Calculations on a (100)-oriented surface of tetragonal TaMo2B2 (space group No. 127) (6.1 Å film) with PET-OMat-S (machine-learned potential) yield a γ_surf of 2.8 J/m².